Calculated properties

r2SCAN gives Al on a Hf site at the (011) twin boundary of monoclinic HfO2 (substituting on the most compressed Hf site, charge -1, one solute atom per 1.13 nm²) (remark: not checked against measurements; no finite-size charge correction; the two grains differ in potential) a segregation energy from a substitutional site in bulk HfO2 (negative if bound) of -0.66 eV.